Simulation summary

Calculations on polar o-Hf0.5Zr0.5O2 co-doped on the cation sublattice with Ba (3.12%) and W (3.12%) (fully relaxed, one Hf15Zr15BaWO64 SQS, uniform shift-across (SA) switching path through Pbcm, O passing through the cation planes) with r²SCAN+rVV10 (remark: not checked against measurements) yield a switching barrier of 133.2 meV per formula unit, an energy of the reversed state relative to the start, with the dopants left in place of 1.9 meV per formula unit and a spontaneous polarization (half the charge switched along c) of 67.3 μC/cm².
With HSE06, we obtain for Li(Zn) in ordered Mg0.5Zn0.5O (Pmc2_1) (ordered alloy, chemical potentials referenced to the elemental phases) (remark: a lower state may be missing; not checked against measurements) a formation energy with Fermi level in mid gap of 0.72 eV, a most stable charge with Fermi level in mid gap of -1 e, a formation energy with Fermi level at valence band top (charge +1) of 1.49 eV, a formation energy with Fermi level at valence band top (charge 0) of 1.98 eV and a formation energy with Fermi level at valence band top (charge -1) of 2.65 eV.